Calculated properties

With r²SCAN+rVV10, we obtain for a surface O atom (bonded to H and Si, and to Y of the adsorbate; donating an H bond to O; 0.1 Å above the adsorbate-free surface's top heavy atom) beside intact adsorbed Y(EtCp)3 on SiO2(101) (α-cristobalite, single SiOH: 4.9 nm⁻²) (at a coverage of 0.61/nm²) a bond length O-H of 0.97 Å, a bond length O-Si of 1.65 Å, a bond length O-Y (to the adsorbate) of 2.49 Å and a hydrogen-bond length from H to its acceptor (donated to O) of 2.24 Å.